DFT results

crystal  space group  functional  result
Ga1 In2 N1 Sb2  Imm2  r2SCAN+rVV10  mean density of states in a window of roughly ±0.2 eV centred on EF 0.390 states/eV per atom
TaNiAl2  I4/mmm  GGA-PBE  mean density of states in a window of roughly ±0.2 eV centred on EF 0.718 states/eV per atom; average Fermi velocity 3.219 10⁵ m/s; second-order elastic constant C11 196.8 GPa; second-order elastic constant C12 88.07 GPa; second-order elastic constant C13 117.2 GPa; second-order elastic constant C33 214.8 GPa